First-principles data

We ran r²SCAN+rVV10 on the band of the O-H stretch of OH bonded to Hf (the highest in wavenumber of 3 such; one mode per cell) at the reacting site after the step O-Hf(C5H5)(OH)2* + H2O → O-Hf(OH)3* + CpH (earlier: HfCp(NMe2)3 binds at O-H and loses NMe2 as HNMe2, then H2O replaces the grafted group's NMe2 with OH, releasing HNMe2 (twice)) on SiO2(101) (α-cristobalite, 4.9 single silanols/nm²) (1.6 nm² cell) (remark: such values missed their lab check in r2SCAN+rVV10; the product may have lower forms) and found that its ω_harm is 3940 cm⁻¹, its anharmonicity-corrected wavenumber (Morse model) is 3754 cm⁻¹ and its harmonic band position after H → D exchange is 2873 cm⁻¹.